| compound | space group | case | functional | mean distance to the nearest neighbour [Å] | distance between the film's outermost nuclei [Å] | shortest distance between two atoms [Å] |
|---|---|---|---|---|---|---|
| Hf3MoRu2 | P4/mmm | (110) surface, 11.4 Å film | r2SCAN meta-GGA | 2.754 | 9.128 | 2.672 |